Simulation summary

formula & space group & system & theory & remark & result \\
\hline
beta-Si$_3$N$_4$ & - & $\mathrm{Nb_{Si}}$ center, charge +1 & DFT-r2SCAN & - & Nb–N distance to the 2 nearest N neighbors 1.91 Å; radial force constant k$_r$ between Nb and each of its 2 nearest N neighbours 21.8 eV/Å²; 3rd to 4th shortest Nb–N interatomic distance 1.92 Å; spring constant for stretching between niobium and the 3rd to 4th closest nitrogen atoms 20.0 eV/Å² \\
sublimation 1/2 Al2(dmae)2Cl4(s) → AlC4Cl2H10NO(g) & - & molecular crystal, space group P21/c, 2 formula units per primitive cell, hypothetical packing copied from the Ga analogue & PBE0-D4//rev-vdW-DF2 & the same calculation in rev-vdW-DF2 missed its lab check on differences between like compounds & energy of sublimation in the static-lattice approximation 169.4 kJ/mol; solid-to-gas enthalpy change at 298 K 162.7 kJ/mol \\
SiH3(NMe2) adsorbed on W(110), with half a layer of O in threefold hollows (2×1) & - & coverage 0.88 per nm², intact & r²SCAN+rVV10 & partly dissociated, with a bond stretched by over 18%; at best metastable, as a reacted form is lower in r2SCAN+rVV10 & substrate deformation energy E$_{def}$,sub 0.56 eV; adsorbate deformation energy 1.72 eV; interaction energy (E$_{int}$) of the distorted fragments, adsorbate and surface -3.94 eV; nonlocal vdW term of the adsorption energy -0.58 eV \\
phosphorus substituting for nitrogen at the 180-degree domain wall on (10$\bar{1}$0) in wurtzite GaN & - & the zigzag inversion boundary IDB*, charge 0, one defect per 99 Å² of wall, wall moving held flat & PBEsol on r²SCAN+rVV10 geometries & not checked against measurements & E$_b$ (wall step through the defect, easier direction) 3.386 eV; ΔE‡ of the domain-wall step through the defect, harder direction 3.445 eV; highest overall energy barrier for domain-wall motion past the defect in the easier direction 3.555 eV; E$_a$ for domain-wall motion past the defect (overall, hard direction) 3.570 eV; total barrier to moving the same area of domain wall with no defect present 3.305 eV \\
Hf(NMe2)4 adsorbed on Si0.5Ge0.5(100)-(2×1), with one Cl on each dimer atom & - & coverage 0.82 per nm², reacted: HfC8H24N4Cl (with Cl from the surface, on Si) & RPBE-D3//r²SCAN+rVV10 & not checked against measurements; one random arrangement of the alloy; other products may be lower & adsorption energy of the reacted state relative to the gas-phase molecule (negative if exothermic) -0.64 eV \\
gaseous SiH2(OtBu) & - & name: (tert-butoxo)dihydridosilicon & ωB97X-D3(BJ) & - & E$_{ZPE}$ 3.883 eV \\
bare Mo(110) & - & surface Mo atom (bonded to 10 Mo, and to Mo of the adsorbate; level with the adsorbate-free surface's top heavy atom; one of 2 alike) beside reacted MoCl5 (split into ClMo (on Mo) and 4 × Cl (on Mo)), coverage 0.89 per nm² & PBEsol ΔSCF on r²SCAN+rVV10 geometries & its lab check passed, but had no case like this; other products may be lower & Mo 3d5/2 XPS peak position on a Fermi-referenced binding-energy scale calibrated with one measured line 227.50 eV; Mo 3d5/2 BE shift from the substrate signal -0.39 eV \\
amorphous In-Ga-Zn-O (In:Ga:Zn = 2:1:2) & - & O atom (neighbours Zn at 1.92 Å (which has 4 O), Zn at 2.01 Å (5 O), In at 2.06 Å (4 O), Zn at 2.07 Å (5 O)), defect-free, quenched sample 1, 1 eV broadening, energy scale calibrated to ZnO's measured peak & LAK with a full core hole on r²SCAN geometries & such values missed their lab check; a learned potential made the glass & O K-edge onset energy (σ = 0.25 Mb) 531.83 eV; centre of gravity of the oxygen K-edge X-ray absorption spectrum over 528–548 eV 538.56 eV; O K-edge XAS peak position (1st of 4 peaks) 535.6 eV; O K-edge absorption peak energy (2nd of 4 peaks) 537.2 eV; O K-edge absorption peak energy (3rd of 4 peaks) 544.0 eV; energy of the 4th of 4 peaks in the oxygen K-edge X-ray absorption spectrum 546.6 eV \\
gaseous RuEt(CO)2 & - & name: dicarbonyl(ethyl)ruthenium & ωB97M-V//ωB97X-D3(BJ) & - & energy change of the cation on relaxation from the neutral geometry -1.42 eV; negative-ion energy change on relaxing from the neutral's geometry -0.12 eV \\
α-cristobalite SiO2(101) with 4.9 single silanols per nm² & - & surface O atom (bonded to Si, and to Hf of the adsorbate; 0.2 Å above the adsorbate-free surface's top heavy atom) beside the adsorbed product of the step O-H* + Hf(MeCp)2Me(OMe) → O-Hf(MeCp)2Me* + MeOH, coverage 0.61 per nm² & PBEsol ΔSCF on r²SCAN+rVV10 geometries & its lab check passed, but had no case like this; the product may have lower forms & O 1s binding energy (referenced to the vacuum level of the adsorbate-free surface, calibrated to one measured line) 536.52 eV; O 1s BE shift from the substrate signal -1.42 eV \\
pristine ruthenium (0001) substrate & - & O atom (bonded to C, and to 2 Ru of the surface) of intact adsorbed benzaldehyde, coverage 0.99 per nm² & RPBE ΔSCF on r²SCAN+rVV10 geometries & its lab check passed, but had no case like this & O 1s XPS peak position on a Fermi-referenced binding-energy scale calibrated with one measured line 530.55 eV \\
amorphous oxide of In and Zn in the atomic ratio 2:1 & - & Zn atom (bonded to 4 O; 2.33 Å from the defect) at interstitial H (charge -1; as a hydroxyl; nearest metals In at 2.3 Å, Zn at 2.3 Å, In at 2.4 Å, In at 2.5 Å and In at 2.9 Å) & DFT-r2SCAN & not checked against measurements; a learned potential made the glass; it may ionize in a larger cell; metals trap two of the electrons, and in HSE06 such forms are almost never as stable as charge +1; includes a lasting rearrangement of the glass; without the cell's charged background, about 0.2 eV higher per unit of positive charge; with the core hole its sign may differ & Zn 1s binding energy shift without final-state effects, relative to the Zn average in the defect-free film -0.13 eV; initial-state ΔBE(Zn 1s) vs. the same atom without the defect 0.08 eV \\
AlH(N(CH$_3$)$_2$) on the Al-terminated RuAl(100) surface & - & - & rev-vdW-DF2 & - & r(Al–H) within the adsorbate 1.75 Å \\
*CH$_3$ → *CH$_2$ + *H over Ir(211) & - & - & rev-vdW-DF2 & - & d(C–H) at the transition state for the bond being cleaved 1.57 Å; magnitude of the TS imaginary frequency with the slab atoms held fixed 769 cm-1; net Bader charge of the adsorbate at the transition state -0.16 e; ZPE(TS) − ZPE(reactant state) -0.09 eV \\
monoclinic HfO$_2$($\bar{1}$11) hydroxylated to 2.3 bridged and 2.3 terminal OH groups/nm² & - & N atom (in C6H18HfN3; bonded to 2 C and Hf, and to Hf of the surface; one of 2 alike) of reacted Hf(NMe2)4 (split into C6H18HfN3 (on Hf and O) and C2H7N (with H from the slab, with no bond to the surface)), coverage 0.76 per nm² & PBEsol ΔSCF on r²SCAN+rVV10 geometries & not checked against measurements; other products may be lower & N 1s core-electron binding energy shift (ΔCEBE) relative to N coordinated by 2 C and one Hf in the free TDMAH molecule 0.07 eV \\
Ti-doped polar orthorhombic Hf$_{0.5}$Zr$_{0.5}$O$_2$ (Pca2₁) with Ti on 12.5% of cation sites & - & (111) film at 0% biaxial strain, one quasi-random Hf14Zr14Ti4O64 cell & r²SCAN+rVV10 & - & ECN of Ti 6.0; mean bond length around Ti 2.011 Å; ECN of Hf 6.7; mean bond length around Hf 2.126 Å; ECN of Zr 6.7; mean bond length around Zr 2.139 Å \\
bare AlN(10-10) & - & ordered monolayer of the thiol C12H26S (R-SH → RS* + H*, R = dodecyl, H* on a surface anion), 4.32 molecules per nm², 2 per cell & r²SCAN+rVV10 on rev-vdW-DF2 geometries & not checked against measurements & monolayer formation energy per molecule from the uncoated substrate and the vapor (negative values favorable) -4.08 eV \\
InMe3 adsorbed on Si(100)-(2×1), with one OH and one H on each dimer, and every OH on the same side of the row & - & coverage 0.85 per nm², intact & ωB97M-V//r²SCAN+rVV10 & not checked against measurements & adsorption energy, negative when adsorption is favourable -0.95 eV \\
B at the Σ7 (321) symmetric tilt boundary with a [$\bar{1}$11] tilt axis in fcc rhodium & - & interstitial, 3.7 solute atoms per nm² & PBEsol + Landauer transport & the same calculation in r2SCAN missed its lab check on pure metals' clean boundaries; may not be converged & impurity-induced excess boundary resistance (resistance × area) -0.025 fΩ m²; resistance-area product 0.482 fΩ m²; mean electron reflection probability 52.5 %; Landauer–Büttiker conductance per unit area 1.089 ×10¹⁵ S/m² \\
Ni$_5$Al$_3$ & Cmmm & chlorine at the aluminum position, Al 2b site, a < b & DFT-PBEsol & not checked against measurements & relative formation energy of Cl (most stable site = 0) under extreme Ni-rich conditions, at which a native defect forms at no energy cost 0.00 eV; relative formation energy of Cl (most stable site = 0) under extreme Al-rich conditions, at which a native defect forms at no energy cost 0.37 eV; formation energy relative to the most stable Cl site, at the midpoint of the chemical potential range 0.00 eV \\
amorphous oxide of In and Zn in the atomic ratio 1:3 & - & In atom (neighbours O at 2.12, 2.12, 2.13, 2.16 and 2.30 Å; nearest metal Zn at 2.86 Å; 4.74 Å from the defect) at an O vacancy (charge +1; the missing O was bonded to 2 In and 2 Zn; nearest metals Zn at 1.8 Å, Zn at 2.3 Å, In at 2.4 Å, In at 2.6 Å and Zn at 2.8 Å) & HSE06 on r²SCAN geometries & not checked against measurements; a learned potential made the glass; it may ionize in a larger cell; this method's Ga and In couplings were 30 to 70% too small in two measured radicals; the isotropic part lacks core polarization; this form is never the stable one in HSE06 & isotropic hyperfine parameter a for In-115 178 MHz; ¹¹⁵In hyperfine interaction along the principal axis of weakest coupling 176 MHz; intermediate-magnitude principal value of the ¹¹⁵In hyperfine tensor 177 MHz; ¹¹⁵In hyperfine interaction along the principal axis of strongest coupling 182 MHz \\
monoclinic ZrO2 & P21/c & N on O's site next to interstitial H, charge -1, spin 1/2, on the O site with 3 Zr at a mean 2.09 Å, about C1 symmetry, nucleus: Zr with 7 O at 2.05 to 2.30 Å, 5.77 Å from the atom with the most spin & DFT-HSE06 & hardly checked against measurements for such a metal; this charge is never the stable one; much of the isotropic part may be the PAW potential's error; the isotropic part is numerically unsure by about 3 MHz; the orbital term is left out, and may be large; the isotropic part lacks core polarization & ⁹¹Zr isotropic hyperfine coupling constant -6.67 MHz \\
orthorhombic TiSi$_2$ & Fddd & $\mathrm{Ti_{i}}$ center, with a the shortest axis and c the longest & RPBE & not checked against measurements & E$_f$,eff (300 °C, stoichiometric composition) 3.80 eV \\
tetragonal TiAl$_3$ & I4/mmm & $\mathrm{Si_{Ti}}$ center & RPBE on r²SCAN geometries & not checked against measurements & heat of solution of silicon (references: bulk Si and bulk Ti) 2.76 eV \\
amorphous oxide of In and Ga in the atomic ratio 2:1 & - & O atom (bonded to 3 In and 1 Ga at 1.87 to 2.26 Å), defect-free, quenched sample 1 & DFT-r2SCAN & such values missed their lab check; a learned potential made the glass & C_Q(¹⁷O) -2.93 MHz; electric field gradient asymmetry parameter 0.47 \\
a-InGaZnO$_4$ functionalized with OH at 6.9 groups/nm² & - & C atom (in C11H24N3Zr; bonded to 3 H and N; one of 6 alike) of reacted ZrCp(NMe2)3 (turned into C11H24N3Zr (with H from the slab, on Ga and O)), coverage 0.86 per nm² & r²SCAN on r²SCAN+rVV10 geometries & one small patch, and a learned potential made the glass; the surface is metastable, as it has a lower form; other products may be lower & ground-state partial charge on C from Bader analysis 0.37 e; final-state Bader charge of C, including the core-hole charge -0.79 e; Bader electrons gained by the adsorbate upon core-hole creation (overestimates the charge transfer) 0.10; range (max − min) of C 1s shifts over like atoms in the initial-state approximation 0.34 eV \\
GaN & - & $\mathrm{Ca_{Ga}}$-$\mathrm{H_{i}}$ pair, charge 0, Cs symmetry & DFT-r2SCAN & - & length of the defect's H-N bond 1.018 Å; H···N distance from the defect H atom to the nearest acceptor it points toward 2.175 Å; total spin magnetic moment 0 μ_B \\
Gd-substituted polar orthorhombic ZrO$_2$ with Gd on 6.25% of cation sites and 1.56% of the O sites vacant to compensate it & - & (111) film at -2% biaxial strain, one quasi-random Zr30Gd2O63 cell, lowest unconstrained path found for polarization reversal in 32 formula units & HSE06 on r²SCAN+rVV10 geometries & the polar phase is strongly distorted; 4f levels left out & calculated bandgap energy (at the transition state) 5.3 eV \\
Co/Si-terminated CoSi(100) with one Si atom 0.6 Å below the surface replaced by Ta & - & - & BEEF-vdW on rescaled rev-vdW-DF2 geometries & the same calculation in rev-vdW-DF2 missed its lab check on pure metals & E$_{seg}$ (vs. equivalent site 4.4 Å deep, negative when this site is preferred) -0.43 eV \\
free-standing (001) slab of polar orthorhombic (Pca21) Hf$_{0.5}$Zr$_{0.5}$O$_2$ with 6 cation layers & - & polar axis c, Hf and Zr in alternate planes, at -1.5% biaxial strain, with 1 × (OH⁻ added on the positive face and H⁺ added on the negative face) per 26 Å² cell & r²SCAN+rVV10 & not checked against measurements & average metal–oxygen bond distance for O bonded to 2 cations at the negatively poled surface 2.00 Å; mean QTAIM charge of O coordinated by 2 cations at the negative-polarization surface -1.24 e; average metal–oxygen bond distance for O bonded to 3 cations at the negatively poled surface 2.15 Å; mean QTAIM charge of O coordinated by 3 cations at the negative-polarization surface -1.35 e; average M–(μ_2-OH) bond length at the P− surface 2.18 Å; average QTAIM charge of OH with 2 cation neighbors at the surface with negative polarization charge -0.68 e \\
gas-phase reaction [ZnMe(SMe)]2 → 2 ZnMe(SMe) & - & - & PBE0-D3(BJ) & not checked against measurements & ΔH$_{diss}$(298 K) 107.4 kJ/mol; reaction entropy at 298 K and 1 bar 176 J/(mol K) \\
acid hydrolysis of the Ge–F bond in [GeF$_4$–F]⁻ by H$_3$O⁺ in aqueous solution & - & 3 further explicit waters, etchant at 1 mol/L, associative path & PBE0-D3(BJ)/SMD//B3LYP-D4 & this method missed its lab check; the change with temperature is unreliable & lg(k/s⁻¹) per bond from Eyring theory at 80 °C and c(etchant) = 1 mol/L 2.8; lg(k/s⁻¹) per bond from Eyring theory at 160 °C and c(etchant) = 1 mol/L 2.8 \\